| Compound | Symmetry | Case | Theory | Result |
|---|---|---|---|---|
| V₃In | P4/mmm | - | MACE-MPA-0 (machine-learned potential) | shear modulus (Hill average) 51.38 GPa; Young's modulus (Hill average) 137.1 GPa; elastic constant C11 194.0 GPa; elastic constant C12 105.6 GPa; elastic constant C13 111.0 GPa; elastic constant C33 197.2 GPa |
| Eu₂H₃I | P3̄m1 | - | SevenNet-l3i5 (machine-learned potential) | lowest optical phonon at the zone centre (negative if imaginary) 61.07 cm⁻¹ |
| ZrSnSSe₃ | - | sheet, -1% in-plane uniaxial strain perpendicular to the shortest lattice vector | PBEsol | energy relative to the unstrained cell 0.706 meV/atom; uniaxial stress, positive in tension -0.530 N/m |
| TaIr2In | P4/mmm | - | HSE06 | calculated band gap 0.00 eV |